* Ge2SiN4 (Pm), In-for-Ge substitution (site 3 of 4), 1 out of 12: SevenNet-0 (machine-learned potential) substitution energy 2.27 eV